Simulation summary

According to HSE06 at r2SCAN's lattice, a boron antisite on the nitrogen site (BN) in c-BN (charge +4, C3v symmetry, atom: the defect's B, with 3 N and 3 B as neighbours) has a single-atom (Einstein) wavenumber (stiffest axis, with all other atoms held) of 733 cm-1.

According to r²SCAN, the hydrogen-oxygen pair (H_i–O_i) in orthorhombic HfO2 (#29) (charge -1, at a 3-fold site of O, C1 symmetry, atom: the defect's H, with 1 O and 2 Hf as neighbours) has a single-atom (Einstein) wavenumber (stiffest axis, with all other atoms held) of 3186 cm-1, a single-atom (Einstein) wavenumber (middle axis, with all other atoms held) of 1086 cm-1 and a single-atom (Einstein) wavenumber (softest axis, with all other atoms held) of 877 cm-1.

According to r²SCAN, the silicon-vacancy pair (SiAl–VAl) in wurtzite AlN (#186) (charge 0, C1 symmetry, atom: the defect's Si, with 4 N as neighbours) has a single-atom (Einstein) wavenumber (stiffest axis, with all other atoms held) of 629 cm-1, a single-atom (Einstein) wavenumber (middle axis, with all other atoms held) of 525 cm-1 and a single-atom (Einstein) wavenumber (softest axis, with all other atoms held) of 515 cm-1.

According to r²SCAN, the magnesium-sulfur pair (MgGa–SAs) in ZB GaAs (charge 0, C3v symmetry, atom: the defect's Mg, with 1 S and 3 As as neighbours) has a single-atom (Einstein) wavenumber (stiffest axis, with all other atoms held) of 289 cm-1, a single-atom (Einstein) wavenumber (middle axis, with all other atoms held) of 289 cm-1 and a single-atom (Einstein) wavenumber (softest axis, with all other atoms held) of 274 cm-1.